Calculated properties

Within DFT-PBEsol, V3AlC2 (P63/mmc) is found to have a bulk modulus K of 212 GPa. Within PET-OMAD-S (machine-learned potential), InAl5Sb6 (P3m1) is found to have a wavenumber of the lowest-lying optical phonon at the Brillouin zone centre (negative if imaginary) of 27.83 1/cm. In2GaN3 (P-3m1) (ε_biax = +2% in the (0001) plane) was studied in DFT-PBEsol, where its volume equals 11.9 Å^3/atom. FrKBr2 (R-3m) was studied in DFT (r2SCAN), where its volume equals 43.4 Å^3/atom. Sr3SSe2 (P-3m1) was studied in hybrid DFT (HSE06), where its calculated band-gap energy equals 3.15 eV. Fe2MnPd (Cmmm) was studied in DFT (r2SCAN) (remark: not the ground state), where its magnetic moment equals 2.53 μ_B/atom. Within MN12-SX, YPdP (P63/mmc) is found to have a calculated band-gap energy of 0.00 eV. Within hybrid DFT (HSE06), Sn3Pb3Si2 (P3m1) (remark: without LO-TO splitting) is found to have an ω_max(Γ) of 409 1/cm. HgAg2SiS4 (I-42m) was studied in DFT-PBEsol (remark: doubtful: two programs disagree under PBEsol), where its mh* (harmonic average over directions) equals 0.849 m_e. Within hybrid DFT (HSE06), MgPb3SnTe5 (R3m) is found to have a calculated band-gap energy of 0.86 eV. Within DFT (r2SCAN), Pd2CuAgSn8 (I4/mmm) is found to have a volume of 23.2 Å^3/atom. Within SevenNet-l3i5 (machine-learned potential), CaMnF6 (R-3) (+1.5% (0001) biaxial strain, out-of-plane dimension fixed) is found to have a wavenumber of the lowest-lying optical phonon at the Brillouin zone centre (negative if imaginary) of 31.29 1/cm. Zr4CN2O (P2/m) (cell parameters taken from Ti4CN2O) was studied in DFT (r2SCAN), where its resistivity ρ at 300 K equals 9.6 micro-ohm cm. Mg3Rh2CuIn3 (P-62m) was studied in DFT (r2SCAN), where its electronic density of states near the Fermi level (within about 0.2 eV) equals 0.404 states/eV per atom. Within DFT (r2SCAN), Fe9ZnCd2 (Cmmm) (remark: doubtful: it includes the strain energy of another functional's geometry) is found to have a ΔEf of 0.35 eV atom⁻¹. RbReCl6 (R-3) was studied in PET-OMat-S (machine-learned potential), where its ΔEf equals -1.19 eV atom⁻¹. CaAg2S4 (I41/a) was studied in r2SCAN+D3(BJ), where its volume equals 20.8 Å^3/atom. Within DFT-PBEsol, BaLaN (P4/nmm) is found to have a volume of 30.2 Å^3/atom. Within DFT-PBEsol, Z-phase TaCrN (ε_biax = -0.5% in the (100) plane) is found to have a wavenumber of the lowest-lying optical phonon at the Brillouin zone centre (negative if imaginary) of 108.2 1/cm. γ′-trinickel aluminide (ε_biax = -0.8% in the (001) plane) was studied in WC, where its calculated band-gap energy equals 0.00 eV. Experimentally, unstrained Ni3Al (Cu3Au type, Pm-3m) has a band gap of 0 eV (a metal, no gap). In4N3As (P3m1) (-3.6% uniaxial strain parallel to [0001]) was studied in PET-OMat-S (machine-learned potential), where its volume equals 18.6 Å^3/atom. Within DFT-PBEsol, Fe4AsP3Te4 (P1) is found to have a shear sound speed (polycrystalline) of 3.815 km/s and a Debye temperature ΘD from the average sound velocity of 492.7 K. Sc2HfPt2 (P-3m1) was studied in hybrid DFT (HSE06), where its ΔEf equals -1.12 eV atom⁻¹. Within DFT (r2SCAN), ZrAl3-type Pd3In (I4/mmm) (+2% uniaxial strain along [001]) is found to have an electronic density of states near the Fermi level (within about 0.2 eV) of 0.330 states/eV per atom, an E_strained − E_unstrained of 1.477 meV/atom and a stress along the uniaxial loading direction (positive for tension) of 1.456 GPa. Within DFT-PBEsol, In4GaPSb4 (R3m) is found to have a bulk modulus K of 47 GPa. Within DFT-PBEsol, Mg5S4Se (R3m) is found to have a mh* (harmonic average over directions) of 0.690 m_e, a G_Hill of 17.42 GPa, a VRH-averaged elastic modulus E of 47.31 GPa, a single-crystal elastic constant C11 of 85.09 GPa and a single-crystal elastic constant C12 of 43.35 GPa. wurtzite indium(III) antimonide (sheared by +3.6% between the [1-100] and [0001] axes) was studied in rev-vdW-DF2, where its wavenumber of the lowest-lying optical phonon at the Brillouin zone centre (negative if imaginary) equals 26.30 1/cm. Within DFT (r2SCAN), Zr3TaC (Pm-3m) is found to have a volume of 18.9 Å^3/atom. Ca3YAl8 (P3m1) was studied in PET-OMat-S (machine-learned potential), where its wavenumber of the lowest-lying optical phonon at the Brillouin zone centre (negative if imaginary) equals 115.2 1/cm. AgNCO (P21/m) (ε_biax = +2% in the (001) plane) was studied in rVV10, where its calculated smallest direct gap equals 2.941 eV. Within hybrid DFT (HSE06), L10 AuCu (P4/mmm) (+2% uniaxial strain along [100], other dimensions held) is found to have a wavenumber of the lowest-lying optical phonon at the Brillouin zone centre (negative if imaginary) of 122.4 1/cm. Ba2MgO2Cl2 (C2/m) was studied in HSE06+BSE, where its refractive index n at 589 nm with electron-hole interaction equals 1.988.